First-principles data

SrHfPtAs2 (I-4m2) / vdW-DF2 / ΔHf -0.91 eV per atom
La3AgN3 (P4/mmm) / BEEF-vdW / ΔHf -1.05 eV per atom
TiWSeTe3 (P3m1) / MS1 (remark: doubtful: it includes the strain energy of another functional's geometry) / ΔHf -0.40 eV per atom
Cs3Tl2InO6 (C2/m) / DFT-r2SCAN / ΔHf -1.25 eV per atom
half-Heusler ZnNiSb / MACE-MPA-0 (machine-learned potential) / ΔHf -0.23 eV per atom
TiV2 (Cmmm) / RPA@r²SCAN / ΔHf 0.06 eV per atom
VWN (P31m) / r²SCAN+rVV10 / ΔHf -0.67 eV per atom
TiSiC2 (R3m) / rev-vdW-DF2 / ΔHf -0.17 eV per atom
HfSn3O8 (C222) / DFT-r2SCAN / ΔHf -2.27 eV per atom
Ti2Sn3S10 (P-3m1) / DFT (LDA) / ΔHf -1.01 eV per atom
Ni2AuGa (P4/mmm) / DFT-HSE06 / ΔHf -0.21 eV per atom
Ta2V3Fe (R-3m) / r²SCAN+rVV10 / ΔHf -0.15 eV per atom
TiMnGa (I4mm) / DFT-HSE06 / ΔHf 0.15 eV per atom
scheelite yttrium niobate / DFT-r2SCAN / ΔHf -3.47 eV per atom
ordered Zn0.25Hg0.75S (R3m) / DFT-PBEsol / ΔHf -0.33 eV per atom
Nb3MoAl2C2 (P3m1) / optB88-vdW (remark: doubtful: it includes the strain energy of another functional's geometry) / ΔHf -0.49 eV per atom
ScCo2Pb (Fm-3m) / PET-OMat-S (machine-learned potential) / ΔHf -0.11 eV per atom
ordered Mg3Al0.5In0.5 (P4/mmm) / LAK / ΔHf -0.02 eV per atom
LiCd2InTe4 (I-42m) / LAK (remark: doubtful: it includes the strain energy of another functional's geometry) / ΔHf -0.69 eV per atom
Cd5ZnTeS3Se2 (Cm) / DFT-PBEsol / ΔHf -0.56 eV per atom
Na2HgS2 (I4/mmm) / DFT-r2SCAN / ΔHf -0.93 eV per atom
Ag2ZnSe4 (I41/a) / DFT-PBEsol / ΔHf -0.04 eV per atom
ordered Cd0.2Zn0.8Se0.8Te0.2 (R3m) / rVV10 (remark: doubtful: it includes the strain energy of another functional's geometry) / ΔHf -0.56 eV per atom
L12 Cu3Al / vdW-DF3-opt2 (remark: doubtful: it includes the strain energy of another functional's geometry) / ΔHf -0.18 eV per atom [experimental value: Cu3Al (phase not stated): formation enthalpy = -16.8 kcal/mol, or -0.182 eV/atom (298 K)]